{"formula": "otherwise H-passivated Si(001)-2×1 surface", "case": "reaction Si3H8(g) → Si2H5* + SiH3* (dissociative adsorption) at neighbouring atoms of two dimers in one row (bare Ge and bare Ge), 2.36 nm² cell", "xc": "r²SCAN+rVV10", "Si-Ge distance at the transition state (a bond that the reaction forms, shorter of two) [Å]": 2.66, "Si-Ge distance at the transition state (a bond that the reaction forms, longer of two) [Å]": 2.88, "Si-Si distance at the transition state (a bond that the reaction breaks) [Å]": 2.43, "lower bound on the transition state's imaginary frequency [cm-1]": 28}
{"formula": "homogeneous gas reaction in which AlF₃ and AlI₃ swap ligands to yield AlF₂I and AlFI₂", "xc": "PW6B95-D3(BJ)//ωB97X-D3(BJ)", "remark": "not checked against measurements", "reaction enthalpy at 298 K [kJ/mol]": 4.7}